DFT results

Q: What does PBEsol give for TaNb2Ru5 in No. 55?
A: The frequency of the lowest Γ-point optical mode (negative values denote imaginary frequencies) is 40.45 cm⁻¹.